Calculated properties

compound; symmetry; system; experiment; functional; remark; formation energy [eV/atom]
BNO4; I-4; -; -; SevenNet-0+D3(BJ) (machine-learned potential); -; -0.8
Ti2RhAl; P4/mmm; -; -; PBEsol; -; -0.6
Zr2PbO3; P-6m2; -; -; PW91; doubtful: it includes the strain energy of another functional's geometry; -2.1
PdNi3Ge2Si2; Pm; -; -; RPBE; doubtful: it includes the strain energy of another functional's geometry; -0.4
KBe2BO3F2; R32; C2 starting geometry; -; rSCAN; doubtful: it includes the strain energy of another functional's geometry; -3.1
Ta3WC4; C2/m; ordered, space group C2/m, 46% unlike pairs; -; PBE; -; -0.4
Pb7SSe3Te3; Cm; -; -; PET-OMAD-S (machine-learned potential); -; -0.4
CdMn5Te6; C2/m; -; -; PBE; -; -0.1
V2WMoS8; P-6m2; -; -; rev-vdW-DF2; -; -1.0
AlB2-type titanium diboride; P6/mmm; -; formation enthalpy = -292.6 kJ/mol (298 K); BLYP; -; -1.0
ZrSi3Ge4; P3m1; -; -; rSCAN; doubtful: it includes the strain energy of another functional's geometry; 0.1
HfWTi2O8; Pmmm; -; -; SCAN; doubtful: it includes the strain energy of another functional's geometry; -3.1
Cd3Zn5O8; Pm; -; -; r2SCAN; doubtful: it includes the strain energy of another functional's geometry; -1.5
YbPbS2; R-3m; -; -; PBEsol; doubtful; -1.4
SrNi3VO8; R-3m; -; -; PBE+U; -; -1.7
TaZrS4; P2/m; -; -; optB86b-vdW; doubtful: it includes the strain energy of another functional's geometry; -1.4